[r²SCAN shifted to the HSE06 gap] cubic ScF3: long-wavelength refractive index = 1.42, electronic part of the relative permittivity (εel) = 2.01, refractive index n (λ = 589 nm) = 1.43, Abbe no. = 75, absorption threshold for vertical transitions at α = 1 μm⁻¹ = 9.31 eV, calculated absorption onset relative to the band gap = 0.51 eV; vs measured: refractive index 1.401 (at 589 nm, only one index listed)
[r²SCAN+rVV10 shifted to the HSE06 gap] triclinic C28H34 in P-1, No. 2: long-wavelength refractive index = 1.77, electronic part of the relative permittivity (εel) = 3.13, refractive index n (λ = 589 nm) = 1.83, long-wavelength birefringence = 0.386, birefringence at a wavelength of 589 nm = 0.477, Abbe no. = 16
[r²SCAN+rVV10 shifted to the HSE06 gap] orthorhombic InGaS3 in Cmc21, No. 36: long-wavelength refractive index = 2.46, electronic part of the relative permittivity (εel) = 6.08, refractive index n (λ = 589 nm) = 2.61, long-wavelength birefringence = 0.100, birefringence at a wavelength of 589 nm = 0.103, Abbe no. = 13
[r²SCAN+rVV10 shifted to the HSE06 gap] tetragonal BeIn2Se4 in I-4, No. 82: long-wavelength refractive index = 2.60, electronic part of the relative permittivity (εel) = 6.79, refractive index n (λ = 589 nm) = 2.88, long-wavelength birefringence = 0.088, birefringence at a wavelength of 589 nm = 0.148, absorption threshold for vertical transitions at α = 1 μm⁻¹ = 2.24 eV
[r²SCAN+rVV10 shifted to the HSE06 gap] monoclinic InRhF6 in C2/m, No. 12: long-wavelength refractive index = 1.66, electronic part of the relative permittivity (εel) = 2.74, refractive index n (λ = 589 nm) = 1.68, long-wavelength birefringence = 0.124, birefringence at a wavelength of 589 nm = 0.136, Abbe no. = 38
[r²SCAN+rVV10 shifted to the HSE06 gap] monoclinic CsTl2PaBr8 in P2/m, No. 10: long-wavelength refractive index = 1.96, electronic part of the relative permittivity (εel) = 3.85, refractive index n (λ = 589 nm) = 2.08, long-wavelength birefringence = 0.084, birefringence at a wavelength of 589 nm = 0.132, absorption threshold for vertical transitions at α = 1 μm⁻¹ = 2.49 eV
[r²SCAN shifted to the HSE06 gap] monoclinic Mg5SnO4(BO3)2 in C2/m, No. 12: long-wavelength refractive index = 1.70, electronic part of the relative permittivity (εel) = 2.90, refractive index n (λ = 589 nm) = 1.72, long-wavelength birefringence = 0.026, birefringence at a wavelength of 589 nm = 0.027, Abbe no. = 62
[r²SCAN+rVV10 shifted to the HSE06 gap] triclinic C17H8Fe2O5 in P-1, No. 2: long-wavelength refractive index = 2.00, electronic part of the relative permittivity (εel) = 4.00, refractive index n (λ = 589 nm) = 2.12, long-wavelength birefringence = 0.210, birefringence at a wavelength of 589 nm = 0.318, Abbe no. = 8.9
[r²SCAN shifted to the HSE06 gap] monoclinic RbNaMgO2 in C2/c, No. 15: long-wavelength refractive index = 1.66, electronic part of the relative permittivity (εel) = 2.75, refractive index n (λ = 589 nm) = 1.69, long-wavelength birefringence = 0.021, birefringence at a wavelength of 589 nm = 0.023, Abbe no. = 33
[r²SCAN+rVV10 shifted to the HSE06 gap] monoclinic Cs3Ca2USe6 in C2/m, No. 12: long-wavelength refractive index = 2.22, electronic part of the relative permittivity (εel) = 4.91, refractive index n (λ = 589 nm) = 2.37, long-wavelength birefringence = 0.044, birefringence at a wavelength of 589 nm = 0.081, absorption threshold for vertical transitions at α = 1 μm⁻¹ = 2.77 eV
[r²SCAN+rVV10 shifted to the HSE06 gap] orthorhombic Sr2SiSe4 in Pnma, No. 62: long-wavelength refractive index = 2.14, electronic part of the relative permittivity (εel) = 4.57, refractive index n (λ = 589 nm) = 2.23, long-wavelength birefringence = 0.027, birefringence at a wavelength of 589 nm = 0.033, Abbe no. = 17
[r²SCAN shifted to the HSE06 gap] rhombohedral InNbF6 in R-3m, No. 166: long-wavelength refractive index = 1.71, electronic part of the relative permittivity (εel) = 2.91, refractive index n (λ = 589 nm) = 1.75, long-wavelength birefringence = 0.029, birefringence at a wavelength of 589 nm = 0.034, Abbe no. = 24
[r²SCAN+U shifted to the HSE06 gap] Zn2Mn(AsO4)2 in P-1: long-wavelength refractive index = 1.81, electronic part of the relative permittivity (εel) = 3.27, refractive index n (λ = 589 nm) = 1.84, long-wavelength birefringence = 0.042, birefringence at a wavelength of 589 nm = 0.045, Abbe no. = 38
[r²SCAN+rVV10 shifted to the HSE06 gap] K2SeI6 in I4/m: long-wavelength refractive index = 2.82, electronic part of the relative permittivity (εel) = 7.97, refractive index n (λ = 589 nm) = 4.19, long-wavelength birefringence = 0.201, birefringence at a wavelength of 589 nm = 0.774, absorption threshold for vertical transitions at α = 1 μm⁻¹ = 1.89 eV
[r²SCAN shifted to the HSE06 gap] monoclinic Ag2Mo3O9(SeO3) in P21/c, No. 14: long-wavelength refractive index = 2.26, electronic part of the relative permittivity (εel) = 5.10, refractive index n (λ = 589 nm) = 2.40, long-wavelength birefringence = 0.228, birefringence at a wavelength of 589 nm = 0.344, Abbe no. = 8.9
[r²SCAN+rVV10 shifted to the HSE06 gap] monoclinic C15H18O5S2 in Cc, No. 9: long-wavelength refractive index = 1.69, electronic part of the relative permittivity (εel) = 2.85, refractive index n (λ = 589 nm) = 1.71, long-wavelength birefringence = 0.089, birefringence at a wavelength of 589 nm = 0.102, Abbe no. = 43